Calculated properties

[transition-state theory on r2SCAN+rVV10 with PBEsol's prefactor] a single Hf adatom at a B step (with a triangular microfacet) of Pt(111) (remark: this method missed its lab check on barriers; the adatom is metastable, as it's lower once it enters or rearranges the surface; the slab's magnetism may be an artefact): hop frequency per pathway on the terrace at 25 °C = 2.4e+09 s⁻¹, hop frequency per pathway on the terrace at 100 °C = 9.6e+09 s⁻¹, hop frequency per pathway on the terrace at 250 °C = 4.6e+10 s⁻¹, hop frequency per pathway on the terrace at 400 °C = 1.1e+11 s⁻¹